First-principles data

r²SCAN predicts that ScHfNi (Pnma) has a formation energy per atom of -0.37 eV per atom.